RbCrSe2 (R3m, No. 160) was studied in r2SCAN, where its highest phonon frequency equals 273 cm-1, its highest longitudinal phonon frequency at gamma equals 270 cm-1, its mean phonon frequency equals 145 cm-1, its Debye temperature of the mean phonon frequency equals 279 K, its widest phonon gap equals 20 cm-1 and its zero point energy equals 27.0 meV/atom.

Mobile holes (h⁺) in AsS2 (C2, No. 5) was studied in r2SCAN + spin-orbit coupling, where its Seebeck coefficient at 900 K (doping 1e+18 per cm³) equals 712 μV/K, its Seebeck coefficient at 900 K (doping 1e+19 per cm³) equals 514 μV/K, its Seebeck coefficient at 900 K (doping 1e+20 per cm³) equals 318 μV/K and its Seebeck coefficient at 900 K (doping 1e+21 per cm³) equals 139 μV/K.

Ag3NbTe2S2 (Cmm2) (at 300 K) was studied in r2SCAN+rVV10, where its median free path (heat carriers) equals 76 nm, its median speed (heat carriers) equals 1.4 km/s and its median lifetime (heat carriers) equals 43 ps.

Within HSE06 + spin-orbit coupling, free carriers (electrons) in Bi2Ge2Se5 (P-3m1, No. 164) is found to have a Seebeck coefficient at 300 K (doping 1e+18 per cm³) of -302 μV/K, a Seebeck coefficient at 300 K (doping 1e+19 per cm³) of -140 μV/K and a Seebeck coefficient at 300 K (doping 1e+20 per cm³) of -63 μV/K.

Within r2SCAN, NaSr4Sb3O12 (P21/c, No. 14) (temp. 600 K) is found to have a frequency below which heat is carried in 100 nm grains (50%) of 57 cm-1 and a frequency below which heat is carried in 100 nm grains (90%) of 307 cm-1.

ordered Zr0.5Ti0.5O2 (P1, No. 1) was studied in r2SCAN (remark: signs depend on the cell's orientation), where its second-harmonic coefficient (d33) equals -5.08 pm/V, its second-harmonic coefficient (d11) equals -1.82 pm/V, its second-harmonic coefficient (d23) equals 1.75 pm/V, its second-harmonic coefficient (d22) equals 1.72 pm/V, its second-harmonic coefficient (d32) equals 1.48 pm/V and its second-harmonic coefficient (d13) equals 0.65 pm/V.

Within r2SCAN, TiFeAl2 (F-43m, No. 216) (remark: without LO-TO splitting) is found to have a top optical phonon of 394 cm⁻¹.

Within r2SCAN, InF2 (C2/c, No. 15) (temp. 300 K) is found to have a lattice thermal conductivity (a) of 0.91 W/(m K), a lattice thermal conductivity (b) of 0.97 W/(m K) and a lattice thermal conductivity (c) of 1.1 W/(m K).